First-principles data

Formula  Symmetry  Case  Method  Remark  Result
Cu  Fm-3m, No. 225  manganese on a copper site at a coherent twin boundary (CTB) on (111)  RPBE on r2SCAN geometries  not checked against measurements  ΔE_seg (site adjacent to the fault plane, nearest position, negative = segregation favored) 0.006 eV; minimum segregation energy among sites near the fault, negative if attractive -0.005 eV
C  Fd-3m  Sb on C's site at the coherent twin boundary on (111), charge +1  HSE06 on r2SCAN geometries  not checked against measurements  ΔE_seg (site adjacent to the fault plane, nearest position, negative = segregation favored) -0.437 eV